{"compound": "AlBN₂", "space_group": "P3m1, trigonal", "method": "HSE06", "mean electron mass [m_e]": 0.47}
{"compound": "NaCaHfNbO₆", "space_group": "F4̄3m, cubic", "system": "constrained to the NaSrHfNbO₆ lattice", "method": "PBEsol", "mean electron mass [m_e]": 0.49}
{"compound": "YTaN₂O", "space_group": "P4mm, tetragonal", "system": "at 5 GPa", "method": "TASK", "mean electron mass [m_e]": 0.25}
{"compound": "Ba₂SrSn₂O₇", "space_group": "I4/mmm, tetragonal", "system": "at 10 GPa", "method": "HSE06", "mean electron mass [m_e]": 0.37}
{"compound": "lithium tetraselenophosphate (Li₃PSe₄)", "space_group": "Pmn2₁, orthorhombic", "system": "(010) biaxial strain, ε = -2.4%", "method": "r2SCAN+D3(BJ)", "remark": "doubtful", "mean electron mass [m_e]": 0.86}
{"compound": "scheelite-type SrMoO4", "space_group": "I41/a", "system": "at 16 GPa", "method": "GLLB-SC", "mean electron mass [m_e]": 3.94}
{"compound": "chalcopyrite AGS", "system": "(100) biaxial strain, ε = -0.8%", "method": "PBEsol", "mean electron mass [m_e]": 0.14}
{"compound": "Ag2MgSiS4", "space_group": "Pmn21", "system": "on the lattice of Ag2CdSiS4", "method": "PBEsol", "mean electron mass [m_e]": 0.22}
{"compound": "Li₂AgF₃", "space_group": "P3̄m1, trigonal", "method": "rSCAN", "mean electron mass [m_e]": 1.08}
{"compound": "ordered MgTe₀.₂Se₀.₈", "space_group": "Immm, orthorhombic", "method": "HSE12", "remark": "doubtful", "mean electron mass [m_e]": 0.28}
{"compound": "sulfur(IV) oxide (SO₂)", "space_group": "Cc, monoclinic", "method": "rev-vdW-DF2", "mean electron mass [m_e]": 3.07}
{"compound": "corundum-type Mg4Ta2O9", "space_group": "P-3c1", "system": "-1.5% biaxial strain in the (0001) plane", "method": "PBEsol", "mean electron mass [m_e]": 1.40}
{"compound": "C₂H₆N₄Se₂", "space_group": "P2₁/c, monoclinic", "method": "r2SCAN+D3(BJ)", "mean electron mass [m_e]": 3.67}
{"compound": "ordered MgS₀.₂Te₀.₈", "space_group": "Imm2, orthorhombic", "method": "PBEsol", "mean electron mass [m_e]": 0.20}
{"compound": "cadmium(II) sulfide (CdS)", "space_group": "P3m1, trigonal", "method": "HSE06", "mean electron mass [m_e]": 0.17, "expt.": "CdS (P63mc): electron mass = 0.2 m_e (at Γ)"}
{"compound": "CdGePAs", "space_group": "Pc, monoclinic", "method": "r²SCAN", "mean electron mass [m_e]": 0.06}
{"compound": "AgCdSbS₄", "space_group": "I4̄, tetragonal", "system": "constrained to the AgCdPS₄ lattice", "method": "HSE06", "mean electron mass [m_e]": 0.31}
{"compound": "Al7NP3As3", "space_group": "R3m", "method": "r²SCAN", "mean electron mass [m_e]": 0.27}
{"compound": "C₁₀H₆S₂", "space_group": "P1̄, triclinic", "method": "LDA", "mean electron mass [m_e]": 1.70}
{"compound": "Ag2GeS3", "space_group": "Cc", "system": "+3% biaxial strain in the (001) plane", "method": "rMGGAC", "mean electron mass [m_e]": 0.21}
{"compound": "Cu₂PbSnSeTe₃", "space_group": "Ama2, orthorhombic", "method": "PBEsol", "remark": "doubtful", "mean electron mass [m_e]": 0.51}
{"compound": "Sr₂ZrPbO₆", "space_group": "Pmma, orthorhombic", "method": "PBEsol", "mean electron mass [m_e]": 0.40}
{"compound": "BeLi₂F₄", "space_group": "I4̄2m, tetragonal", "method": "PBEsol+D3(BJ)", "mean electron mass [m_e]": 0.74}
{"compound": "Li₂AgP", "space_group": "Cmcm, orthorhombic", "method": "r²SCAN", "remark": "doubtful: the gap is so narrow that the bands may be inverted", "mean electron mass [m_e]": 0.19}